We ran the study of a defect (r2SCAN+rVV10, along one configuration coordinate) on a Zn-on-Ga substitution (ZnGa) in GaC₂H₆TeBr in #1 and found that its room-temperature width of the acceptor's emission band is 0.29 eV and its defect's Huang-Rhys factor is 7.0. When a Ca-on-La substitution (CaLa) in La3 S4 Se3 Ta1 in #173 is calculated with the study of a defect (r2SCAN, along one configuration coordinate), the room-temperature width of the acceptor's emission band is 0.34 eV and the defect's Huang-Rhys factor is 18.7. We ran the study of a defect (r2SCAN, along one configuration coordinate) on a P-on-S substitution (PS) in Ag1 Al1 Be2 S4 in #82 and found that its room-temperature width of the acceptor's emission band is 0.34 eV and its defect's Huang-Rhys factor is 5.5. We ran the study of a defect (r2SCAN+rVV10, along one configuration coordinate) on a P-on-S substitution (PS) in Al1 Be6 Li1 S16 Zn8 in #1 and found that its room-temperature width of the acceptor's emission band is 0.41 eV and its defect's Huang-Rhys factor is 11.8. We ran the study of a defect (r2SCAN, along one configuration coordinate) on a P-on-S substitution (PS) in Be1 S2 Zn1 in #33 and found that its room-temperature width of the acceptor's emission band is 0.41 eV and its defect's Huang-Rhys factor is 9.8. We ran the study of a defect (r2SCAN+rVV10, along one configuration coordinate) on a Rb-on-Sr substitution (RbSr) in Br2 Sr3 Te2 in #166 and found that its room-temperature width of the acceptor's emission band is 0.38 eV and its defect's Huang-Rhys factor is 27.2. We ran the study of a defect (r2SCAN+rVV10, along one configuration coordinate) on a P-on-S substitution (PS) in Ga2 S5 Zn2 in #5 and found that its room-temperature width of the acceptor's emission band is 0.43 eV and its defect's Huang-Rhys factor is 23.1. We ran the study of a defect (r2SCAN+rVV10, along one configuration coordinate) on a P-on-S substitution (PS) in Be2 Cd1 S3 in #36 and found that its room-temperature width of the acceptor's emission band is 0.38 eV and its defect's Huang-Rhys factor is 9.5.